First-principles data

Formula & Space group & System & Method & Remark & Result \\
\hline
K1 O6 Ru2 Sc1 & Imm2, no. 44 & (100) slab, d_slab = 11.3 Å & r2SCAN meta-GGA & - & mean distance to the nearest neighbour 2.019 Å; distance between the film's outermost nuclei 10.77 Å; shortest distance between two atoms 1.872 Å \\
Ca1 In1 La1 Zn1 & - & (110)-cut slab, thickness ≈ 8 Å & DFT (PBEsol) & - & work function 3.43 eV \\
Li10CuAgO8 & C2/m & - & evGW@r2SCAN & - & calculated band gap 4.68 eV \\
HfSe2 & R-3m & sheet, 2 layers & SCAN+rVV10 & - & cleavage energy 0.25 J/m2 \\
Co1 Ru1 Sc1 Zr1 & F-43m, no. 216 & point defect Pd_Co, 1/8 substitution & r2SCAN+rVV10 & - & density of states within about 0.4 eV of the Fermi level 0.393 states/eV per atom; spin polarisation near the Fermi level 19.48 %; net spin moment of the cell 4.057 μB; largest spin moment on one atom 1.332 μB \\
As1 Fe1 Ni1 & P31m, no. 157 & point defect H_i^{0}, periodic cell with 27 atoms & HSE06 hybrid DFT & not the ground state & density of states within about 0.4 eV of the Fermi level 0.256 states/eV per atom; spin polarisation near the Fermi level 13.86 %; net spin moment of the cell 24.84 μB; largest spin moment on one atom 3.250 μB \\
ZrMnZnCu3 & R3m & - & PET-OMat-S (machine-learned potential) & - & energy of formation -0.09 eV/atom \\
C3 Nb2 Ti1 & C2/m, no. 12 & point defect Va_C^{0} (site 1 of 2), periodic cell with 36 atoms & HSE06 hybrid DFT & - & density of states within about 0.4 eV of the Fermi level 0.244 states/eV per atom \\